Computed values

The reaction O-H* + AlCl3 → O-AlCl2* + HCl (first ligand exchange) on hydroxylated monoclinic HfO2(-111), with 2.3 terminal OH and 2.3 bridging OH per nm² (1.31 nm² cell) was studied in r²SCAN+rVV10 (remark: other bonds change too), where its vacuum-aligned highest occupied eigenvalue of the slab in the final state without any gas-phase product equals -7.28 eV, its E_LUMO of the reacted slab vs. vacuum (any gas-phase product removed) equals -2.43 eV and its change in slab dipole per cell along the outward normal from before to after the step, once any volatile product has left equals -0.18 e Å. the reaction Rh(C2H4)2(Cp)* → Rh(C2H4)(Cp)* + C2H4* on Rh(111) precovered with 10.2 O per nm² (supercell area of 1.57 nm²) was studied in optB88-vdW//rev-vdW-DF2 (remark: the same calculation in rev-vdW-DF2 missed its lab check on clean surfaces' barriers; includes a transfer of charge that depends on the cell, and is probably overstated), where its E_a from the adsorbed reactant equals 0.38 eV. perovskite SrTiO3 with 1 Ca for Ti and 1 O vacancy in 4 formula units (lowest arrangement found, stress-free, space group Cm, pseudocubic axes a ≤ b ≤ c) was studied in LDA (remark: not checked against measurements; the perovskite cell is partly reconstructed; an anion lies between two sites, so this means little; omits the quantum motion that keeps real SrTiO3 non-polar; includes local shifts around the defects), where its mean Ti polar displacement along the a axis equals 0.175 Å, its average Ti polar off-centering along b equals 0.013 Å and its mean Ti polar displacement ⟨u_c⟩ equals 0.175 Å. A Ga atom (bonded to 5 O; 3.90 Å from the defect) at an O vacancy holding one H (charge -1; as H on metal; the missing O was bonded to 3 In and 1 Zn; nearest metals In at 1.7 Å, In at 2.1 Å, In at 2.5 Å, In at 2.7 Å and Zn at 3.7 Å) in amorphous In-Ga-Zn oxide (In:Ga:Zn = 3:1:2) was studied in r2SCAN (remark: such values missed their lab check; a learned potential made the glass; it may ionize in a larger cell; metals trap two of the electrons, and in HSE06 such forms are almost never as stable as charge +1), where its nuclear quadrupole coupling constant C_Q of ⁷¹Ga equals -20.0 MHz and its asymmetry η_Q of the quadrupole coupling tensor equals 0.81. the gas-phase dissociative ionization e⁻ + CuCp(PF3) → CuCp⁺ + PF3 + 2 e⁻ was studied in B2GP-PLYP-D3(BJ)//ωB97X-D3(BJ) (remark: not checked against measurements), where its thermodynamic threshold (T = 0 K) equals 9.69 eV. Within LAK on r²SCAN geometries, an O atom (bonded to 1 Ga and 3 Zn; 3.69 Å from the defect) at an O vacancy holding one H (charge +1; as H on metal; the missing O was bonded to 4 Zn; nearest metals Zn at 1.8 Å, Zn at 1.9 Å, Zn at 1.9 Å, Zn at 2.7 Å and Ga at 3.8 Å) in amorphous Ga-Zn-O with Ga:Zn = 1:5 (remark: such values missed their lab check; a learned potential made the glass) is found to have an oxygen-17 quadrupolar coupling C_Q of -2.43 MHz. polar orthorhombic (Pca21) ZrO2 with Tb on 6.25% of the cation sites and compensating vacancies on 1.56% of the O sites (stress-free, one quasi-random Zr30Tb2O63 cell, single domain, axis 1 the long one and 3 along the polarization as counted from fluorite) was studied in r2SCAN (remark: not checked against measurements), where its elastic modulus C44 equals 75 GPa, its elastic modulus C55 equals 72 GPa and its elastic modulus C66 equals 106 GPa. Within r²SCAN+rVV10//rev-vdW-DF2, the reaction Al(CH3)2Br* → Al(CH3)2* + Br* on Al-terminated Al3Ti(110) (remark: this method puts whole depositions too far uphill; an adsorbate has partly split) is found to have a reaction energy E_rxn, non-interacting separate adsorbates of -0.09 eV. Within HSE06 on r²SCAN geometries, a Zn atom (neighbours O at 1.91, 1.97, 1.97 and 2.02 Å; nearest metal Zn at 2.74 Å; 4.38 Å from the defect) at an O vacancy (charge +1; the missing O was bonded to 2 Ga and 1 Zn; nearest metals Ga at 1.7 Å, Ga at 1.7 Å, Zn at 2.2 Å, Zn at 2.7 Å and Zn at 3.6 Å) in amorphous Ga-Zn oxide (Ga:Zn = 1:2) (remark: not checked against measurements; a learned potential made the glass; the isotropic part lacks core polarization; this form is never the stable one in HSE06) is found to have a zinc-67 isotropic hyperfine constant of 4.8 MHz, a smallest-magnitude principal component of the zinc-67 hyperfine interaction of 4.1 MHz, a ⁶⁷Zn hyperfine coupling A_yy (intermediate-magnitude principal value) of 4.2 MHz and a largest-magnitude ⁶⁷Zn A-tensor principal component of 6.2 MHz. interstitial H in amorphous In-Zn oxide (In:Zn = 1:3) (mean over sites) was studied in HISS (remark: a learned potential made the glass; not checked against measurements; only 7 of 28 sites gave a value; in r2SCAN it would probably ionise first at some sites; a larger cell would probably lower r2SCAN's barrier at most sites), where its min. single-hop energy barrier for hydroxyl formation from H bound to metal, charge state -1 equals 1.25 eV. Within optB88-vdW//rev-vdW-DF2, the reaction TaNI* + H* → TaN* + HI* on N-terminated ε-TaN(10-11) (remark: the same calculation in rev-vdW-DF2 missed its lab check; only an estimate, as no saddle converged) is found to have an E_TS − E_IS, with the reactants adsorbed separately as the initial state of 2.72 eV. Within LAK on r²SCAN geometries, an O atom (bonded to 1 In, 1 Ga and 1 Zn; 3.93 Å from the defect) at an O vacancy holding two H (charge +2; as one H on metal and a hydroxyl; the missing O was bonded to 1 In and 2 Ga; nearest metals Ga at 2.0 Å, In at 2.0 Å, Ga at 2.5 Å, Zn at 3.5 Å and Ga at 3.5 Å) in amorphous In-Ga-Zn oxide (In:Ga:Zn = 2:3:1) (remark: such values missed their lab check; a learned potential made the glass) is found to have an oxygen-17 quadrupolar coupling C_Q of 5.63 MHz. Within r²SCAN-D4//ωB97X-D3(BJ), the gas-phase dissociation TeMeCl → TeCl + CH3 (remark: not checked against measurements) is found to have a bond dissociation energy at 0 K of 2.04 eV. Within HSE06 on r²SCAN geometries, an O atom (bonded to 2 In and 2 Zn at 1.90 to 2.32 Å) in amorphous In-Ga-Zn oxide (In:Ga:Zn = 10:1:1) (defect-free, quenched sample 1) (remark: such values missed their lab check; a learned potential made the glass) is found to have an oxygen-17 quadrupolar coupling C_Q of 2.07 MHz. Diffusion of Si-site As via Si vacancies in MnP-type nickel monosilicide (Pnma) (path: the lowest for long-range travel along one line) was studied in r2SCAN (remark: not checked against measurements), where its lowest principal component of the activation elastic dipole tensor, transition state minus the orientation average of the ground state (positive if the crystal expands) equals 2.1 eV, its middle eigenvalue of ΔP = P_saddle − ⟨P_ground state⟩, with ⟨ ⟩ the average over orientations (positive for lattice expansion) equals 5.2 eV and its ΔP_max, largest principal elastic dipole of the transition state after subtracting the orientation-averaged ground-state dipole (positive for dilatation of the crystal) equals 9.4 eV. Sn on Ga's site in zinc-blende GaAs (F-43m) (charge +1, atom: Ga with 4 As at 2.44 to 2.47 Å, 4.1 Å from the defect) was studied in PBEsol ΔSCF on r²SCAN geometries (remark: such values missed their lab check, which had only other elements; one k-point can split like atoms by about 0.3 eV), where its ΔBE(Ga 2p) vs. defect-free bulk equals 0.25 eV. Within PBE0-D3(BJ)//ωB97X-D3(BJ), the gas-phase dissociative electron attachment e⁻ + MoOCl(NEtMe) → MoCl(NEtMe) + O⁻ (remark: not checked against measurements; a ground state's spin is unsure) is found to have a thermodynamic threshold (T = 0 K) of 4.96 eV. Within r²SCAN+rVV10, an O atom (in C6H20Hf2N3O3; bonded to H and Hf; accepting an H bond from O) of the adsorbed product of the step Hf-O-H* + Hf(NMe2)4 → Hf-O-Hf(NMe2)3* + HNMe2 (earlier: HfCl4 binds at O-H and loses Cl as HCl, then H2O replaces the grafted group's Cl with OH, releasing HCl (three times)) on (101) face of alpha-cristobalite SiO2 carrying 4.9 hydroxyls per square nanometre as single silanols (θ = 0.61 nm⁻²) (remark: the product may have lower forms) is found to have a d(O–H) of 0.96 Å, a d(O–Hf) of 1.98 Å, a H···A hydrogen-bond length (accepted from O) of 1.79 Å and a height relative to the topmost heavy atom of the surface before adsorption of 1.6 Å. Within LAK ΔSCF on r²SCAN geometries, a Zn atom (neighbours O at 1.98, 1.99 and 2.01 Å; H at 1.73 Å; nearest metal Ga at 3.13 Å; 1.73 Å from the defect) at interstitial H (charge -1; as H on metal; nearest metals Zn at 1.7 Å, Zn at 1.8 Å, Zn at 3.5 Å, Ga at 3.6 Å and In at 3.7 Å) in amorphous InGaZnO4 of low density (5.24 g/cm³) (remark: not checked against measurements; a learned potential made the glass; usually not the lowest form at this charge; includes a lasting rearrangement of the glass; without the cell's charged background, about 0.2 eV higher per unit of positive charge) is found to have a ΔE_B(Zn 2p) with respect to the pristine-film Zn average of -0.56 eV. W on the Ti site (W_Ti) in rutile (titanium dioxide) was studied in DD-RSH-CAM, where its W–O nearest-neighbour bond length for charge +2 equals 1.88 Å, its displacement of W from the lattice site in charge state +2 equals 0.01 Å, its W–O nearest-neighbour bond length for charge +1 equals 1.91 Å, its displacement of W from the lattice site in charge state +1 equals 0.00 Å, its W–O nearest-neighbour bond length for charge 0 equals 1.91 Å and its displacement of W from the lattice site in charge state 0 equals 0.01 Å. the second intermediate in the aqueous cleavage of the Si-O bond of Si(OCH3)2(CH2OC(O)(C(CH3)(=CH2)))-OCH3 by acid hydrolysis with H3O⁺ (3 further explicit waters, etchant at 1 mol/L, associative path; at this point: adduct) was studied in ωB97M-V/SMD//B3LYP-D4, where its WBI(Si–O_leaving) equals 0.37, its q_IAO(central Si) equals 1.74 e and its net atomic charge of the leaving O from IAO population analysis equals -0.56 e. The ligand transfer O* + NbCl5 → O-NbCl4* + Cl*, which hands Cl to a top Mo atom (originally bonded to 6 O) on pristine α-MoO3(010) (1.29 nm² supercell) was studied in RPBE//r²SCAN+rVV10 (remark: not checked against measurements; the slab may be too thin), where its E_ads before reaction (negative = bound) equals 0.48 eV and its energy of reaction, separated reactants to product equals 1.82 eV. Within RPBE//rev-vdW-DF2, the reaction 2 Ru(C6H6)(chd)(g) + 3 SiH3N(CH3)2(g) → Ru2Si3(s) + 2 C6H6(g) + 3 CH3NCH2(g) + 6 C2H2(g) + 8 H2(g) (chd: 1,3-cyclohexadiene) (remark: this method missed its lab check, putting depositions too far uphill) is found to have a reaction energy (electronic) of 11.13 eV, a thermodynamic driving force as ΔG of reaction at 200 °C, each gas at 1 bar of -0.03 eV, a thermodynamic driving force as ΔG of reaction at 300 °C, each gas at 1 bar of -2.01 eV and a thermodynamic driving force as ΔG of reaction at 400 °C, each gas at 1 bar of -4.01 eV. An O vacancy (charge +1; the missing O was bonded to 2 In and 1 Ga; nearest metals In at 1.9 Å, Ga at 2.2 Å, In at 2.2 Å, Zn at 3.8 Å and In at 3.9 Å) in amorphous 2:1:1 indium-gallium-zinc oxide was studied in r2SCAN (remark: not checked against measurements; a learned potential made the glass; this form is never the stable one in HSE06), where its rms EPR linewidth ΔB_rms (whole pattern, In, Ga and H hyperfine structure) equals 364.2 mT, its rms width of the whole ESR spectrum from In, Ga and H hyperfine coupling with the dominant nucleus omitted equals 9.9 mT and its normalized participation ratio of the spin density (~170-atom cell) equals 0.040.